{"formula": "InCl", "case": "two-dimensional (2D) nanosheet", "xc": "vdW-DF-cx", "EA [eV]": 2.53}